First-principles data

Formula, Space group, Theory, Remark, Mixing energy relative to InAs and InN in the F-43m structure [meV atom⁻¹]
In2AsN, P-4m2, SCAN, doubtful: it includes the strain energy of another functional's geometry, 213.0